First-principles data

silicon-I, (Ga_Si–Ga_Si) defect complex, charge -1, spin 1/2, about D3d symmetry, nucleus: Ga with 3 Si at 2.38 Å and 1 Ga at 2.59 Å, part of the defect and with the most spin, mean of 2 alike by r2SCAN on HSE06 geometries → net spin on the atom (in its Voronoi cell) 0.235 electrons
4H-silicon carbide in P6_3mc, (O_i–O_C) defect complex, 4H polytype, charge +1, spin 1/2, on the hexagonal site of C, about Cs symmetry, nucleus: Si with 4 C at 1.87 to 1.89 Å, 2.98 Å from the atom with the most spin by PBEsol on HSE06 geometries (remark: this charge is never the stable one) → net spin on the atom (in its Voronoi cell) 0.030 electrons